First-principles data

rev-vdW-DF2//r2SCAN+rVV10 run on clean, unfunctionalized surface of amorphous HfO2, bis(ethylcyclopentadienyl)ruthenium adsorbed on a full inhibitor layer of (dimethylamino)trimethylsilane (bound by SiMe3(NMe2) → SiC3H9* + C2H6N*; 0.8 per nm²), 1.19 nm² cell (remark: not checked against measurements; one patch of a glass that a learned potential made) finished: adsorption energy of the intact molecule, negative when bound = -0.93 eV
rev-vdW-DF2//r2SCAN+rVV10 run on TiN(111), with a full layer of O in the places of the next N, and H on one O in three, carrying the product of O-H* + MoCp2H2 → O-MoH(C5H5)2* + H2, reaction MoH(C5H5)2* + H2 → MoH2(C5H5)* + CpH, 0.93 nm² cell (remark: not checked against measurements; from a constrained structure, not a true saddle; the precursor's own reaction is doubtful; the reference surface relaxed to a lower form) finished: E_a from the adsorbed state = 1.29 eV, transition-state level, with the zero of energy at the separated reactants = 1.19 eV
r2SCAN+rVV10 run on bare copper(111), reaction C4H3S* + H2O → thiophene + OH* at a full inhibitor layer of thiophene (bound by thiophene → C4H3S* + ½ H2; 4.7 per nm²), 1.48 nm² cell (remark: the reference surface relaxed to a lower form; the surface rearranged as it relaxed) finished: partial charge of the reacting C atom at the transition state from Bader analysis = -0.48 e, partial charge of the reacting S atom at the transition state from Bader analysis = 0.17 e, partial charge of the reacting O atom at the transition state from Bader analysis = -1.19 e, partial charge of the reacting H atom at the transition state from Bader analysis = 0.49 e
r2SCAN+rVV10 run on bare cubic TaN(100), distorted, MoOF4 adsorbed, 1.54 nm² cell (remark: a structure isn't fully relaxed; the ideal slab's distortion is peculiar to this cell) finished: adsorption-induced change in cell dipole moment, positive with the positive end outward = -1.25 e Å, adsorption-induced work function change = 1.41 eV, vibrational zero-point term in the adsorption energy = 0.03 eV, harmonic adsorption entropy at 250 °C and 1 bar = -210 J/(mol K)
transition-state theory on r2SCAN+rVV10 run on amorphous SiO2 with 4.1 OH per nm², reaction O-[C5H10F3Si]* + Ru(EtCp)2 → O-Ru(EtCp)* + [C5H10F3Si]EtCp (Ru(EtCp)2 = bis(ethylcyclopentadienyl)ruthenium) at a full inhibitor layer of (dimethylamino)dimethyl(3,3,3-trifluoropropyl)silane (bound by SiMe2(C2H4CF3)(NMe2) + H* → SiC5H10F3* + C2H7N; 2.1 per nm²), 1.45 nm² cell, gas at 10 Pa (remark: not checked against measurements; a higher saddle may lie on the way; one patch of a glass that a learned potential made; the slab has a lower form; with estimated vibrations) finished: log10 of the net turnover frequency in s⁻¹ at 150 °C, neglecting competing reactions = -40.6, log10 of the net turnover frequency in s⁻¹ at 250 °C, neglecting competing reactions = -32.0, log10 of the net turnover frequency in s⁻¹ at 350 °C, neglecting competing reactions = -26.6
r2SCAN+rVV10 run on bare ruthenium(0001), HfCl4 adsorbed on a full inhibitor layer of butyltrihydroxysilane (bound by Si(nBu)(OH)3 → SiC4H11O3* + ½ H2; 5.1 per nm²), 1.57 nm² cell finished: minimum Hf(molecule)–H(inhibitor) distance = 2.85 Å, z(Hf, precursor) − z(top heavy atom, undisturbed layer) = 1.9 Å, Bader net charge of the adsorbate = 0.01 e
optB88-vdW//r2SCAN+rVV10 run on bare tungsten(110), reaction Hf(MeCp)2Me2 → C14H19Hf* + H* (by C-H scission; Hf(MeCp)2Me2 = dimethylbis(methylcyclopentadienyl)hafnium) at a full inhibitor layer of acetylacetone (enol) (bound by Hacac → C5H7O2* + ½ H2; 2.7 per nm²), 1.48 nm² cell (remark: not checked against measurements; a product has no bond to the surface, and might desorb) finished: reaction energy with the products still adsorbed, referenced to the separated reactants = 0.34 eV
rev-vdW-DF2//r2SCAN+rVV10 run on Si(100)-(2×1) with two H per dimer, one on each dimer atom, reaction Si-H* + MoO2(acac)2 → Si-(MoO2(acac)2·H)* (MoO2(acac)2 = bis(acetylacetonato)dioxomolybdenum), 2.36 nm² cell (remark: not checked against measurements; the path was followed in a higher electronic state) finished: reaction energy with the products still adsorbed, referenced to the separated reactants = -1.16 eV
transition-state theory on ωB97M-V//r2SCAN+rVV10 run on amorphous Al2O3 with a surface F density of 7.2 nm⁻², reaction F* + Hf(MeCp)2Me(OMe) → OMe* + Hf(MeCp)2MeF (Hf(MeCp)2Me(OMe) = methoxo(methyl)bis(methylcyclopentadienyl)hafnium), 2.22 nm² cell, gas at 10 Pa (remark: not checked against measurements; one patch of a glass that a learned potential made; the slab has a lower form) finished: −k_B d ln k_des/d(1/T) of the gaseous product at 250 °C = 1.31 eV, log10 of the first-order rate constant for desorption of the gaseous product in s⁻¹ at 250 °C = 6.6